Calculated properties

We ran r2SCAN on Rb3SrP2O8 in C2/m, No. 12 and found that its energy separation between the spin-up and spin-down valence-band maxima is 0.22 eV.
We ran r2SCAN on GdTb(PO4)2 in I-4m2 and found that its energy separation between the spin-up and spin-down valence-band maxima is 0.01 eV.
When CsLiRuF6 in P312 is calculated with r2SCAN, the energy separation between the spin-up and spin-down valence-band maxima is 0.76 eV.
We ran r2SCAN on Be2CdRbF8 in C2/m, No. 12 and found that its energy separation between the spin-up and spin-down valence-band maxima is 0.01 eV.